hydrolytic Si–F scission in Si(OH)3-F by H3O⁺ under acidic aqueous conditions (etchant 1 mol dm⁻³, 1 additional explicit solvent water, associative mechanism) was studied in DLPNO-CCSD(T)/CBS//B3LYP-D4 plus ωB97M-V/SMD solvation (remark: this method missed its lab check; the change with temperature is unreliable; with so few waters the barrier may be far off), where its per-bond log10 TST rate (rate in s⁻¹) for 1 M etchant at T = 80 °C equals -5.8 and its per-bond log10 TST rate (rate in s⁻¹) for 1 M etchant at T = 160 °C equals -3.7.
the aqueous cleavage of the Ge-Ge bond of GeH2(GeH3)-GeH3 (a cluster model of germanium) by HF2⁻ (4 further explicit waters, etchant at 1 mol/L, direct path with no adduct) was studied in LC-ωPBE-D3(BJ)/SMD//B3LYP-D4 (remark: this method missed its lab check; the change with temperature is unreliable; rough, as its top isn't a saddle; ωB97M-V's barriers for Ge and SiGe are far above those from measured etch rates), where its per-bond log10 TST rate (rate in s⁻¹) for 1 M etchant at T = 80 °C equals -12.3.
Within LC-ωPBE-D3(BJ)/SMD//B3LYP-D4, the aqueous cleavage of the Ge-H bond of GeH(SiH3)2-H (a cluster model of SiGe) by OH⁻ with N(CH3)4⁺ (3 further explicit waters, etchant at 1 mol/L, its parts already together, direct path with no adduct) (remark: this method missed its lab check; the change with temperature is unreliable; rough, as its top isn't a saddle; ωB97M-V's barriers for Ge and SiGe are far above those from measured etch rates) is found to have a base-10 logarithm of the per-bond Eyring rate in s⁻¹ at 80 °C and a pre-associated etchant concentration of 1 mol L⁻¹ of -7.8.
the aqueous cleavage of the Hf-O bond of Hf(OH)3-OTi(OH)3 (a cluster model of doped or mixed HfO2) by acid hydrolysis with H3O⁺ (3 additional explicit water molecules, 1 M etchant, hydrolysis) was studied in PBE0-D3(BJ)/SMD//B3LYP-D4 (remark: this method missed its lab check; the change with temperature is unreliable; the metal has fewer neighbors than in many solids, so may react far more easily than its film; the metal may hold too few waters; ωB97M-V's barriers on metals are below measured ones; forms with a further bridge, which can be much lower, were left out), where its per-bond log10 TST rate (rate in s⁻¹) for 1 M etchant at T = 80 °C equals 1.9 and its per-bond log10 TST rate (rate in s⁻¹) for 1 M etchant at T = 160 °C equals 3.7.
the aqueous cleavage of the Zn-Te bond of Zn(OH)(H2O)2-TeH (a cluster model of ZnTe) by OH⁻ (3 further explicit waters, etchant at 1 mol/L, hydrolysis) was studied in PBE0-D3(BJ)/SMD//B3LYP-D4 (remark: this method missed its lab check; the change with temperature is unreliable; the metal has fewer neighbors than in many solids, so may react far more easily than its film; the metal may hold too few waters; ωB97M-V's barriers on metals are below measured ones), where its per-bond log10 TST rate (rate in s⁻¹) for 1 M etchant at T = 80 °C equals 6.3.
Within ωB97M-V/C-PCM//B3LYP-D4, the reaction of aqueous F⁻ and NH4⁺ with Si(SiH3)2(OH)-H that breaks its Si-H bond (a cluster representing silicon) (3 extra explicit H2O, [preassociated etchant] = 1 M, associative mechanism) (remark: this method missed its lab check; the change with temperature is unreliable) is found to have a base-10 logarithm of the per-bond Eyring rate in s⁻¹ at 80 °C and a pre-associated etchant concentration of 1 mol L⁻¹ of 1.5.
Within PBE0-D3(BJ)/SMD//B3LYP-D4, the Ge–O bond-breaking reaction in aqueous HF2⁻ etching of SiGe oxide, modeled by the Ge(OH)3-OSiH3 cluster (etchant 1 mol dm⁻³, 1 additional explicit solvent water, associative mechanism) (remark: this method missed its lab check; the change with temperature is unreliable; with so few waters the barrier may be far off) is found to have a per-bond log10 TST rate (rate in s⁻¹) for 1 M etchant at T = 80 °C of 7.2.
Within PBE0-D3(BJ)/SMD//B3LYP-D4, Si(CH2CH2CF3)(CH3)2-OSiH3 (a model compound for silanized oxides or low-k films) undergoing Si–O cleavage by OH⁻ in aqueous medium (associative attack at 1 molar etchant, with 3 more water molecules included explicitly) (remark: this method missed its lab check; the change with temperature is unreliable) is found to have a per-bond log10 TST rate (rate in s⁻¹) for 1 M etchant at T = 80 °C of -0.4.
Within ωB97M-V/C-PCM//B3LYP-D4, the aqueous cleavage of the Si-Si bond of SiH2-SiH2 in the ring SiH2(SiH2)5 (a cluster model of amorphous silicon) by HF (associative attack at 1 molar etchant, with 3 more water molecules included explicitly) (remark: this method missed its lab check; the change with temperature is unreliable) is found to have a per-bond log10 TST rate (rate in s⁻¹) for 1 M etchant at T = 80 °C of -4.8.
H3PO4 attack on a Si(OH)3-OSiH3 cluster representing SiO2 with Si–O bond rupture in aqueous medium (associative attack at 1 molar etchant, with 4 more water molecules included explicitly) was studied in LC-ωPBE-D3(BJ)/SMD//B3LYP-D4 (remark: this method missed its lab check; the change with temperature is unreliable), where its per-bond log10 TST rate (rate in s⁻¹) for 1 M etchant at T = 80 °C equals 1.4 and its per-bond log10 TST rate (rate in s⁻¹) for 1 M etchant at T = 160 °C equals 1.4.
Within LC-ωPBE-D3(BJ)/SMD//B3LYP-D4, the aqueous-phase scission of the Si-O linkage by F⁻ in the Si(OSiH3)(CH3)2-OSiH3 cluster representing a low-κ organosilicate dielectric (associative attack at 1 molar etchant, with 3 more water molecules included explicitly) (remark: this method missed its lab check; the change with temperature is unreliable) is found to have a per-bond log10 TST rate (rate in s⁻¹) for 1 M etchant at T = 80 °C of -2.8.
the aqueous cleavage of the Mo-O bond of MoO2(OH)-OMoO2OH (a cluster model of MoO3) by F⁻ (no further explicit waters, etchant at 1 mol/L, a path on which the metal first binds the new group) was studied in r2SCAN-D4/SMD//B3LYP-D4 (remark: this method missed its lab check; the change with temperature is unreliable; the vibrations don't confirm a saddle; the metal has fewer neighbors than in many solids, so may react far more easily than its film; the metal may hold too few waters; with so few waters the barrier may be far off; ωB97M-V's barriers on metals are below measured ones; forms with a further bridge, which can be much lower, were left out), where its per-bond log10 TST rate (rate in s⁻¹) for 1 M etchant at T = 80 °C equals 9.9.
the Ge–O bond-breaking reaction in acid hydrolysis of SiGe oxide with H3O⁺(aq), modeled by the Ge(OH)F2-OSiH3 cluster (associative attack at 1 molar etchant, with 3 more water molecules included explicitly) was studied in LC-ωPBE-D3(BJ)/SMD//B3LYP-D4 (remark: this method missed its lab check; the change with temperature is unreliable; probably too high, as the hydronium must stay beside the bond), where its per-bond log10 TST rate (rate in s⁻¹) for 1 M etchant at T = 80 °C equals 2.9 and its per-bond log10 TST rate (rate in s⁻¹) for 1 M etchant at T = 160 °C equals 2.8.
the aqueous cleavage of the Si-Ge bond of SiH2(GeH3)-GeH3 (a cluster model of SiGe) by F⁻ (6 further explicit waters, etchant at 1 mol/L, associative path) was studied in PBE0-D3(BJ)/SMD//B3LYP-D4 (remark: this method missed its lab check; the change with temperature is unreliable; ωB97M-V's barriers for Ge and SiGe are far above those from measured etch rates), where its per-bond log10 TST rate (rate in s⁻¹) for 1 M etchant at T = 80 °C equals -1.0.
Within ωB97M-V/C-PCM//B3LYP-D4, silicon–carbon bond cleavage by HF under aqueous conditions for SiC or SiCO modeled as the cluster Si(OH)3-CH2Si(OH)3 (associative attack at 1 molar etchant, with 3 more water molecules included explicitly) (remark: this method missed its lab check; the change with temperature is unreliable) is found to have a per-bond log10 TST rate (rate in s⁻¹) for 1 M etchant at T = 80 °C of -11.0.
the aqueous cleavage of the Si-O bond of SiF-O at a corner of the cube Si8O12, whose other corners bear H (a cluster model of SiO2) by water (associative route in pure H₂O, 3 explicit waters in addition to the reactants) was studied in r2SCAN-D4/SMD//B3LYP-D4 (remark: this method missed its lab check; the change with temperature is unreliable), where its log10 of the per-bond transition state theory rate in s⁻¹ at 80 °C in pure H2O equals 3.0.
Within LC-ωPBE-D3(BJ)/SMD//B3LYP-D4, HCl attack on a Ge(SiH3)3-OH cluster representing SiGe with Ge–O bond rupture in aqueous medium (3 extra explicit H2O, [preassociated etchant] = 1 M, associative mechanism) (remark: this method missed its lab check; the change with temperature is unreliable) is found to have a base-10 logarithm of the per-bond Eyring rate in s⁻¹ at 80 °C and a pre-associated etchant concentration of 1 mol L⁻¹ of 7.9.
the aqueous cleavage of the Ti-O bond of TiF3-OSi(OH)3 (a cluster model of a silicate of Ti) by HF2⁻ (3 further explicit waters, etchant at 1 mol/L, a path on which the metal first binds the new group) was studied in PBE0-D3(BJ)/SMD//B3LYP-D4 (remark: this method missed its lab check; the change with temperature is unreliable; the metal has fewer neighbors than in many solids, so may react far more easily than its film; the metal may hold too few waters; ωB97M-V's barriers on metals are below measured ones; forms with a further bridge, which can be much lower, were left out), where its per-bond log10 TST rate (rate in s⁻¹) for 1 M etchant at T = 80 °C equals 7.9.
Within ωB97M-V/C-PCM//B3LYP-D4, the Ge–Ge bond-breaking reaction between water and GeH(GeH3)2-GeH3 (a cluster representing germanium) under aqueous conditions with H3PO4 as the assisting species (explicit solvation by 3 extra waters, 1 molar etchant, direct channel, not via an adduct) (remark: this method missed its lab check; the change with temperature is unreliable; rough, as its top isn't a saddle; ωB97M-V's barriers for Ge and SiGe are far above those from measured etch rates) is found to have a per-bond log10 TST rate (rate in s⁻¹) for 1 M etchant at T = 80 °C of -19.3 and a per-bond log10 TST rate (rate in s⁻¹) for 1 M etchant at T = 160 °C of -15.0.
the aqueous cleavage of the Mo-O bond of MoO2(OH)-OMoO2OH (a cluster model of MoO3) by acid hydrolysis with H3O⁺ (1 further explicit water, etchant at 1 mol/L, hydrolysis) was studied in r2SCAN-D4/SMD//B3LYP-D4 (remark: this method missed its lab check; the change with temperature is unreliable; rough, as its top isn't a saddle; the metal has fewer neighbors than in many solids, so may react far more easily than its film; the metal may hold too few waters; with so few waters the barrier may be far off; ωB97M-V's barriers on metals are below measured ones; forms with a further bridge, which can be much lower, were left out), where its per-bond log10 TST rate (rate in s⁻¹) for 1 M etchant at T = 80 °C equals 3.6 and its per-bond log10 TST rate (rate in s⁻¹) for 1 M etchant at T = 160 °C equals 3.7.
Within PBE0-D3(BJ)/SMD//B3LYP-D4, the aqueous cleavage of the Zr-N bond of ZrF3-NH2 (a cluster model of the oxidised surface of a nitride of Zr) by water (3 further explicit waters, in pure water, hydrolysis) (remark: this method missed its lab check; the change with temperature is unreliable; the metal has fewer neighbors than in many solids, so may react far more easily than its film; the metal may hold too few waters; ωB97M-V's barriers on metals are below measured ones) is found to have a log10 of the per-bond transition state theory rate in s⁻¹ at 80 °C in pure H2O of 4.8 and a log10 of the per-bond transition state theory rate in s⁻¹ at 160 °C in pure H2O of 6.2.
Within LC-ωPBE-D3(BJ)/SMD//B3LYP-D4, the aqueous cleavage of the V-O bond of VO(OH)2-OVO(OH)2 (a cluster model of V2O5) by H2O2 (keeping its O-O bond) (3 further explicit waters, etchant at 1 mol/L, a path on which the metal first binds the new group) (remark: this method missed its lab check; the change with temperature is unreliable; the metal has fewer neighbors than in many solids, so may react far more easily than its film; the metal may hold too few waters; ωB97M-V's barriers on metals are below measured ones; forms with a further bridge, which can be much lower, were left out) is found to have a per-bond log10 TST rate (rate in s⁻¹) for 1 M etchant at T = 80 °C of 4.8.
Within DLPNO-CCSD(T)/CBS//B3LYP-D4 plus ωB97M-V/SMD solvation, the aqueous cleavage of the Si-N bond of SiCl(OH)2-NHSiH3 (a cluster model of nitride with leftover Cl) by F⁻ (3 further explicit waters, etchant at 1 mol/L, associative path) (remark: this method missed its lab check; the change with temperature is unreliable; ωB97M-V's Si-N barriers are far below those from measured etch rates) is found to have a per-bond log10 TST rate (rate in s⁻¹) for 1 M etchant at T = 80 °C of 0.1.
the aqueous-phase oxidation of the germanium–silicon bond in GeH2(OH)-SiH3 (a model cluster for SiGe) using H2O2 as the oxidant along with NH3 (3 extra waters included explicitly, relative to the preassociated etchant at 1 M, multistep oxidation path) was studied in PBE0-D3(BJ)/SMD//B3LYP-D4 (remark: this method missed its lab check; the change with temperature is unreliable; ωB97M-V's barriers for Ge and SiGe are far above those from measured etch rates), where its base-10 logarithm of the per-bond Eyring rate in s⁻¹ at 80 °C and a pre-associated etchant concentration of 1 mol L⁻¹ equals 2.1.